Simulation summary

free-standing ZrO2 slab (parent phase: monoclinic P21/c, orientation: (111), cation layers: 5), with 2 × (O replaced by 2 F) on each face per 49 Å² cell by one-shot HSE06 on r2SCAN+rVV10 orbitals and geometries (remark: not checked against measurements; the k-mesh can miss a band edge) → ionisation energy (mean of both faces) 9.22 eV, electron affinity (mean of both faces) 3.73 eV, calculated band gap (counting any surface states) 5.49 eV
slab model of the orthorhombic Pca21 Hf0.5Zr0.5O2 (001) surface (free-standing, 5 cation layers), polar axis c, Hf and Zr in alternate planes, bare, faces named by its polarization as cut by r2SCAN+rVV10 (remark: not checked against measurements; the film left that phase as it relaxed, and what it became depends on the search; the k-mesh can miss a band edge) → ionisation energy (polarization's positive face) 7.37 eV, ionisation energy (polarization's negative face) 7.32 eV, electron affinity (polarization's positive face) 3.28 eV, electron affinity (polarization's negative face) 3.23 eV, calculated band gap (counting any surface states) 4.09 eV
slab model of the orthorhombic Pca21 HfO2 (010) surface (free-standing, 8 cation layers), polar axis c, in-plane lattice relaxed, with areas as cut, bare by r2SCAN+rVV10 (remark: the same calculation in HSE06 missed its lab check; the k-mesh can miss a band edge) → ionisation energy (from the bulk band edge, mean of both faces) 7.87 eV